When a neutral Ti-on-Co antisite defect in Co₄NbTi in F4̄3m, No. 216 (vs. pure elements, 24 atoms/cell) is calculated with MACE-MPA-0 (machine-learned potential), the formation energy is -0.08 eV.